Calculated properties

HSE06-D3(BJ)//r2SCAN+rVV10 with a ωB97M-V cluster correction gives the reaction O-SiH2(NHtBu)* + NH2 → O-SiH(NHtBu)* + NH3 (hydrogen abstraction by a radical; following O-H* + SiH2(NHtBu)2 → O-SiH2(NHtBu)* + tBuNH2; the grafted Si is bonded to one O of the surface) on α-cristobalite SiO2(101) with a single-silanol density of 4.9 nm⁻² (1.63 nm² cell) (remark: not checked against measurements; depends by tenths of an eV on whether the radical is hydrogen-bonded; depends on whether the radical takes a hydrogen bond) a barrier height ΔE‡ referenced to the adsorbed reactant state of 0.59 eV, a saddle-point energy relative to the reactant asymptote of 0.09 eV, a transition-state energy relative to the adsorbed products of 1.44 eV and an overall barrier for reaction and desorption, taken as the largest uphill energy difference from any earlier to any later state of 0.61 eV.